First-principles data

Compound & Space group & System & Functional & Remark & Magnetic moment per atom [μB per atom] & measured \\
\hline
ZrVTe₈ & P422 & - & PBE & - & 0.10 & - \\
Co & - & (110)-cut slab, roughly 9 Å in thickness, outermost Co sites occupied by Pd & PBEsol & - & 1.33 & - \\
VO₂ & - & (100)-cut slab, roughly 11 Å in thickness, outermost O sites occupied by S & vdW-DF2 & - & 0.33 & - \\
FeCoNi(100) surface & Imm2 & thickness t = 6.0 Å & optB88-vdW & - & 1.63 & - \\
RbMnBr₃ & P6₃/mmc & - & PBE & - & 1.00 & - \\
Mn3Sn & - & (0001) film, about 8 Å thick & PBEsol & - & 1.61 & - \\
MnFe₂Co₂ & Imm2 & - & LDA & doubtful & 0.35 & - \\
CrFeBr₆ & R3 & nanosheet, layer count 1 & rev-vdW-DF2 & not the ground state & 1.00 & - \\
CoAg & R-3m & (11-20) surface, 6.7 Å film & PBE & - & 0.88 & - \\
Mg₂ZnCuO₄ & Pm & - & RPBE & - & 0.12 & - \\
awaruite (FeNi₃) & - & - & TPSS & - & 1.20 & saturation moment per atom 1.2 μB (Cu3Au type, ordered, approximate) \\
VFeSb & F-43m & (110) surface, 8.2 Å film & LDA & - & 0.00 & - \\